[transition-state theory on optB88-vdW//r2SCAN+rVV10] methylated amorphous SiO2 (a model of SiOCH), with 2.8 Si-CH3 and 1.4 OH per nm², reaction O-H* + HfCp(OMe)3 → O-Hf(C5H5)(OMe)2* + MeOH (HfCp(OMe)3 = (cyclopentadienyl)trimethoxohafnium), 1.45 nm² cell, gas at 10 Pa (remark: r2SCAN+rVV10 missed its lab check on sticking probabilities; one patch of a glass that a learned potential made; the slab may have a lower form): log10(r_net / s⁻¹) per site at 150 °C, competing reactions neglected = 4.1, log10(r_net / s⁻¹) per site at 250 °C, competing reactions neglected = 4.1, log10(r_net / s⁻¹) per site at 350 °C, competing reactions neglected = 3.5, log10(r_net / s⁻¹) per site at 450 °C, competing reactions neglected = 2.5